Simulation summary

r2SCANh predicts that chalcopyrite ZnSnP2 (I-42d) (remark: the highest of several in any direction) has a LO(Γ) frequency of 368 cm-1.

vdW-DF2 gives CuFeSe2 (P-42m) (remark: in its own antiferromagnetic order) a magnetic moment per atom of 0.00 Bohr magnetons per atom.